Computed values

When a two-dimensional crystal of LuNbSe6 (Pm) (2-layer) is calculated with PBE+D3(BJ) (remark: doubtful), the DOS near EF (about ±0.2 eV) is 0.239 states/eV per atom.

We ran PBE+D3(BJ) on a two-dimensional crystal of MoS4Sn (Cm) (2-layer) and found that its DOS near EF (about ±0.2 eV) is 0.339 states/eV per atom.

We ran DFT (PBEsol) on the (10-10) facet of PdPtSi (P-62m) (film thickness 16.7 Å) and found that its DOS near EF (about ±0.2 eV) is 0.240 states/eV per atom.

We ran DFT-LDA on a two-dimensional crystal of HfPtSe6Ta (Cm) (1 monolayer) (remark: doubtful) and found that its DOS near EF (about ±0.2 eV) is 0.430 states/eV per atom.